hybrid DFT (HSE06) run on TaNbV [Imma] finished: compression modulus = 207 GPa
PET-OMAD-S (machine-learned potential) run on Ti4ZrV3C4 [#160] finished: compression modulus = 152 GPa
PET-OMAD-S (machine-learned potential) run on MgY3O [#221] finished: compression modulus = 72 GPa
DFT (PBEsol) run on MgInGa4Se8 [#216] finished: compression modulus = 61 GPa
SevenNet-0 (machine-learned potential) run on Zr2CdC [P63/mmc] finished: compression modulus = 115 GPa
SevenNet-0 (machine-learned potential) run on RuMo5Al2 [#115] finished: compression modulus = 241 GPa
PBEsol+D3(BJ) run on I4BrCl [#1] finished: compression modulus = 15 GPa
hybrid DFT (HSE06) run on TiVZn4 [P4/mmm] finished: compression modulus = 112 GPa
DFT (PBEsol) run on Mo4B2SnGe [#187] finished: compression modulus = 206 GPa
HISS run on BaCaO2 [#194] finished: compression modulus = 96 GPa
DFT (PBEsol) run on BaSrZn4In2Ga2 [#38] finished: compression modulus = 53 GPa
DFT (PBEsol) run on Mg3CdB8 [#191] finished: compression modulus = 154 GPa
PET-OMAD-S (machine-learned potential) run on RhSn2 [#225] finished: compression modulus = 101 GPa
DFT (PBEsol) run on NbMo3 [#123] finished: compression modulus = 256 GPa
DFT (r2SCAN) run on HfNiAs [P63/mmc] finished: compression modulus = 171 GPa
rVV10 run on Mg2MnI6 [#12] finished: compression modulus = 20 GPa
DFT (PBEsol) run on Rb2SF4Br2 [I4/mmm] finished: compression modulus = 15 GPa
DFT (r2SCAN) run on MgCdSeTe [#24] finished: compression modulus = 44 GPa
DFT (PBEsol) run on Cu2HgSiSe4 [I-42m] finished: compression modulus = 69 GPa
DFT (PBEsol) run on WNi2Al [#123] finished: compression modulus = 222 GPa
DFT (r2SCAN) run on In2BiS [#166] (remark: doubtful: it relaxed to a cell whose proportions differ from the given one's by over 8%) finished: compression modulus = 54 GPa
hybrid DFT (HSE06) run on SrSe4 [#65] (remark: doubtful: it relaxed to a cell whose proportions differ from the given one's by over 8%) finished: compression modulus = 9 GPa
DFT (PBEsol) run on OsRuAs4 [#10] finished: compression modulus = 177 GPa
PET-MAD-S 1.6 (machine-learned potential) run on Zn4SiGe3N8 [#1] finished: compression modulus = 185 GPa